Simulation summary

| Compound | System | Functional | Remark | Result |
|---|---|---|---|---|
| a-Ga-Zn-O (cation ratio Ga:Zn = 1:2) | Zn atom (bonded to 4 O; 3.97 Å from the defect) at an O vacancy holding two H (charge +2; as one H on metal and a hydroxyl; the missing O was bonded to 4 Zn; nearest metals Zn at 1.8 Å, Zn at 1.9 Å, Zn at 2.1 Å, Zn at 2.4 Å and Zn at 3.4 Å) | DFT (r2SCAN) | such values missed their lab check; a learned potential made the glass | ⁶⁷Zn quadrupolar coupling constant C_Q 35.1 MHz; quadrupolar asymmetry parameter η_Q 0.30 |
| amorphous In-Ga-Zn oxide (In:Ga:Zn = 1:1:4) | Zn atom (bonded to 4 O; 2.96 Å from the defect) at an O vacancy (charge 0; the missing O was bonded to 3 Zn; nearest metals Zn at 1.6 Å, Zn at 1.7 Å, Zn at 2.1 Å, Zn at 3.0 Å and Zn at 3.0 Å) | DFT (r2SCAN) | such values missed their lab check; a learned potential made the glass | ⁶⁷Zn quadrupolar coupling constant C_Q 13.9 MHz; quadrupolar asymmetry parameter η_Q 0.58 |
| amorphous In-Zn oxide (In:Zn = 1:5) | Zn atom (bonded to 4 O; to 5 O without the defect; 3.67 Å from the defect) at interstitial H (charge -1; as H on metal; nearest metals Zn at 1.6 Å, Zn at 1.6 Å, Zn at 2.6 Å, Zn at 2.7 Å and Zn at 2.9 Å) | HSE06 on r2SCAN geometries | such values missed their lab check; a learned potential made the glass; the structure isn't a minimum in HSE06; usually not the lowest form at this charge; includes a lasting rearrangement of the glass | ⁶⁷Zn quadrupolar coupling constant C_Q -7.4 MHz |
| amorphous Ga-Zn oxide (Ga:Zn = 1:5) | Zn atom (bonded to 4 O; 3.65 Å from the defect) at interstitial H (charge +1; as a hydroxyl; nearest metals Zn at 2.4 Å, Zn at 2.4 Å, Zn at 2.5 Å, Zn at 2.6 Å and Zn at 2.8 Å) | DFT (r2SCAN) | such values missed their lab check; a learned potential made the glass; includes a lasting rearrangement of the glass | ⁶⁷Zn quadrupolar coupling constant C_Q -10.9 MHz; quadrupolar asymmetry parameter η_Q 0.64 |
| amorphous In-Zn oxide (In:Zn = 1:2) | Zn atom (with a share of the trapped electrons; neighbours O at 1.94, 1.98 and 2.02 Å; nearest metal Zn at 2.42 Å; 2.9 Å from the defect) at an O vacancy holding one H (charge -1; as H on metal; the missing O was bonded to 3 In and 2 Zn; nearest metals In at 1.8 Å, Zn at 2.1 Å, In at 2.3 Å, In at 2.8 Å and Zn at 2.9 Å) | DFT (r2SCAN) | such values missed their lab check; a learned potential made the glass; it may ionize in a larger cell; metals trap two of the electrons, and in HSE06 such forms are almost never as stable as charge +1 | ⁶⁷Zn quadrupolar coupling constant C_Q 10.8 MHz; quadrupolar asymmetry parameter η_Q 0.50 |
| amorphous indium gallium zinc oxide with an atomic ratio of In:Ga:Zn = 3:1:1 | Zn atom (bonded to 3 O at 1.88 to 1.93 Å), defect-free, melt-quenched sample 6 | DFT (r2SCAN) | such values missed their lab check; a learned potential made the glass | ⁶⁷Zn quadrupolar coupling constant C_Q 51.0 MHz; quadrupolar asymmetry parameter η_Q 0.32 |
| a-Ga-Zn-O (cation ratio Ga:Zn = 1:1) | Zn atom (bonded to 5 O; to 4 O without the defect; 3.59 Å from the defect) at interstitial H (charge -1; as a hydroxyl; nearest metals Zn at 2.4 Å, Ga at 2.5 Å, Ga at 2.6 Å, Zn at 2.7 Å and Ga at 3.0 Å) | LAK on r2SCAN geometries | such values missed their lab check; a learned potential made the glass; metals trap two of the electrons; includes a lasting rearrangement of the glass | ⁶⁷Zn quadrupolar coupling constant C_Q 29.6 MHz |
| a-In-Zn-O (cation ratio In:Zn = 1:3) | Zn atom (bonded to 4 O; 3.94 Å from the defect) at two interstitial H from a split H2 (charge 0; as one H on metal and a hydroxyl; the metals nearest to either H are Zn at 1.6 Å, Zn at 1.7 Å, Zn at 2.5 Å, Zn at 2.5 Å and In at 2.7 Å) | HSE06 on r2SCAN geometries | such values missed their lab check; a learned potential made the glass; includes a lasting rearrangement of the glass | ⁶⁷Zn quadrupolar coupling constant C_Q -19.8 MHz |
| amorphous In-Ga-Zn oxide (In:Ga:Zn = 5:1:3) | Zn atom (neighbours O at 1.96, 1.96 and 1.98 Å; H at 1.62 Å; nearest metal Zn at 2.69 Å; 1.62 Å from the defect) at an O vacancy holding one H (charge +1; as H on metal; the missing O was bonded to 3 In and 1 Zn; nearest metals Zn at 1.9 Å, In at 2.1 Å, In at 2.2 Å, In at 2.8 Å and Zn at 3.0 Å) | HSE06 on r2SCAN geometries | such values missed their lab check; a learned potential made the glass; the sign means little, as η is near 1 | ⁶⁷Zn quadrupolar coupling constant C_Q 12.5 MHz; quadrupolar asymmetry parameter η_Q 0.96 |
| amorphous indium gallium zinc oxide with an atomic ratio of In:Ga:Zn = 2:1:3 | Zn atom (neighbours O at 1.92, 1.93 and 2.04 Å; H at 1.69 Å; nearest metal In at 2.76 Å; 1.69 Å from the defect) at an O vacancy holding one H (charge +1; as H on metal; the missing O was bonded to 1 In, 1 Ga and 1 Zn; nearest metals Zn at 1.9 Å, In at 2.2 Å, In at 3.0 Å, Zn at 3.1 Å and Zn at 3.1 Å) | HSE06 on r2SCAN geometries | such values missed their lab check; a learned potential made the glass; includes a lasting rearrangement of the glass | ⁶⁷Zn quadrupolar coupling constant C_Q 16.0 MHz; quadrupolar asymmetry parameter η_Q 0.71 |
| amorphous indium gallium zinc oxide with an atomic ratio of In:Ga:Zn = 1:3:6 | Zn atom (bonded to 4 O at 1.94 to 2.09 Å), defect-free, melt-quenched sample 6 | DFT (r2SCAN) | such values missed their lab check; a learned potential made the glass | ⁶⁷Zn quadrupolar coupling constant C_Q 21.3 MHz; quadrupolar asymmetry parameter η_Q 0.66 |
| amorphous indium gallium zinc oxide with an atomic ratio of In:Ga:Zn = 3:1:2 | Zn atom (bonded to 4 O; 2.92 Å from the defect) at interstitial H (charge -1; as H on metal; nearest metals In at 1.8 Å, Zn at 2.0 Å, Ga at 2.7 Å, In at 2.8 Å and Zn at 2.9 Å) | DFT (r2SCAN) | such values missed their lab check; a learned potential made the glass; usually not the lowest form at this charge; includes a lasting rearrangement of the glass; the sign means little, as η is near 1 | ⁶⁷Zn quadrupolar coupling constant C_Q -21.4 MHz; quadrupolar asymmetry parameter η_Q 0.91 |
| a-In-Zn-O (cation ratio In:Zn = 2:1) | Zn atom (bonded to 4 O; 3.46 Å from the defect) at an O vacancy holding two H (charge 0; as two H on metals; the missing O was bonded to 4 In; nearest metals In at 2.1 Å, In at 2.3 Å, In at 2.4 Å, In at 2.8 Å and Zn at 3.7 Å) | DFT (r2SCAN) | such values missed their lab check; a learned potential made the glass | ⁶⁷Zn quadrupolar coupling constant C_Q 19.2 MHz; quadrupolar asymmetry parameter η_Q 0.41 |
| a-Ga-Zn-O (cation ratio Ga:Zn = 2:1) | Zn atom (bonded to 4 O; 2.69 Å from the defect) at an O vacancy holding two H (charge +2; as one H on metal and a hydroxyl; the missing O was bonded to 2 Ga and 2 Zn; nearest metals Ga at 1.9 Å, Zn at 1.9 Å, Ga at 2.4 Å, Zn at 2.5 Å and Zn at 3.3 Å) | HSE06 on r2SCAN geometries | such values missed their lab check; a learned potential made the glass | ⁶⁷Zn quadrupolar coupling constant C_Q 14.4 MHz |
| amorphous InGaZnO4 | Zn atom (bonded to 4 O; 3.92 Å from the defect) at an O vacancy (charge +2; the missing O was bonded to 1 In, 1 Ga and 2 Zn; nearest metals Zn at 2.2 Å, Zn at 2.4 Å, Ga at 2.5 Å, In at 2.6 Å and Ga at 3.5 Å) | DFT (r2SCAN) | such values missed their lab check; a learned potential made the glass | ⁶⁷Zn quadrupolar coupling constant C_Q -19.0 MHz; quadrupolar asymmetry parameter η_Q 0.70 |
| amorphous indium gallium zinc oxide with an atomic ratio of In:Ga:Zn = 2:3:1 | Zn atom (bonded to 3 O and 1 H; to 4 O without the defect; 1.72 Å from the defect) at an O vacancy with one H 2.0 Å away (charge -1; as H on metal; the missing O was bonded to 1 In and 2 Ga; the metals nearest to the vacant site are In at 1.5 Å, Ga at 2.0 Å, Ga at 2.6 Å, Zn at 3.3 Å and Ga at 3.4 Å) | DFT (r2SCAN) | such values missed their lab check; a learned potential made the glass; it may ionize in a larger cell; metals trap two of the electrons, and in HSE06 such forms are almost never as stable as charge +1 | ⁶⁷Zn quadrupolar coupling constant C_Q 19.2 MHz; quadrupolar asymmetry parameter η_Q 0.72 |
| amorphous indium gallium zinc oxide with an atomic ratio of In:Ga:Zn = 2:1:1 | Zn atom (bonded to 4 O; 2.91 Å from the defect) at interstitial H (charge +1; as a hydroxyl; nearest metals Zn at 2.5 Å, In at 2.6 Å, Zn at 2.7 Å, Ga at 2.9 Å and Zn at 2.9 Å) | LAK on r2SCAN geometries | such values missed their lab check; a learned potential made the glass; includes a lasting rearrangement of the glass | ⁶⁷Zn quadrupolar coupling constant C_Q -20.6 MHz |
| amorphous indium gallium zinc oxide with an atomic ratio of In:Ga:Zn = 1:1:2 | Zn atom (bonded to 4 O; 3.50 Å from the defect) at interstitial H (charge -1; as a hydroxyl; nearest metals Ga at 2.3 Å, Zn at 2.4 Å, In at 3.0 Å, Ga at 3.1 Å and In at 3.1 Å) | LAK on r2SCAN geometries | such values missed their lab check; a learned potential made the glass; it may ionize in a larger cell; metals trap two of the electrons, and in HSE06 such forms are almost never as stable as charge +1 | ⁶⁷Zn quadrupolar coupling constant C_Q -14.5 MHz |
| amorphous indium gallium zinc oxide with an atomic ratio of In:Ga:Zn = 5:1:6 | Zn atom (bonded to 4 O; 3.68 Å from the defect) at an O vacancy (charge 0; the missing O was bonded to 4 Zn; nearest metals Zn at 1.6 Å, Zn at 1.6 Å, Zn at 1.7 Å, Zn at 2.1 Å and Ga at 3.5 Å) | HSE06 on r2SCAN geometries | such values missed their lab check; a learned potential made the glass | ⁶⁷Zn quadrupolar coupling constant C_Q 22.8 MHz |
| amorphous indium gallium zinc oxide with an atomic ratio of In:Ga:Zn = 1:4:1 | Zn atom (bonded to 4 O; 2.60 Å from the defect) at an O vacancy holding two H (charge +2; as one H on metal and a hydroxyl; the missing O was bonded to 1 In, 1 Ga and 2 Zn; nearest metals Zn at 1.9 Å, Zn at 2.0 Å, Ga at 2.2 Å, In at 2.4 Å and Ga at 3.5 Å) | LAK on r2SCAN geometries | such values missed their lab check; a learned potential made the glass; the structure isn't a minimum in HSE06 | ⁶⁷Zn quadrupolar coupling constant C_Q 38.5 MHz |
| amorphous indium gallium zinc oxide with an atomic ratio of In:Ga:Zn = 4:1:1 | Zn atom (bonded to 3 O at 1.88 to 1.98 Å), defect-free, melt-quenched sample 7 | DFT (r2SCAN) | such values missed their lab check; a learned potential made the glass | ⁶⁷Zn quadrupolar coupling constant C_Q 46.0 MHz; quadrupolar asymmetry parameter η_Q 0.36 |
| a-Ga-Zn-O (cation ratio Ga:Zn = 5:1) | Zn atom (bonded to 4 O; to 5 O without the defect; 3.60 Å from the defect) at an O vacancy with one H 2.0 Å away (charge -1; as H on metal; the missing O was bonded to 3 Ga; the metals nearest to the vacant site are Ga at 1.2 Å, Ga at 1.5 Å, Ga at 2.9 Å, Ga at 3.3 Å and Ga at 3.5 Å) | LAK on r2SCAN geometries | such values missed their lab check; a learned potential made the glass; metals trap two of the electrons; includes a lasting rearrangement of the glass | ⁶⁷Zn quadrupolar coupling constant C_Q 25.4 MHz |
| amorphous indium gallium zinc oxide with an atomic ratio of In:Ga:Zn = 1:2:1 | Zn atom (bonded to 4 O at 1.98 to 2.01 Å), defect-free, melt-quenched sample 6 | HSE06 on r2SCAN geometries | such values missed their lab check; a learned potential made the glass | ⁶⁷Zn quadrupolar coupling constant C_Q 26.2 MHz |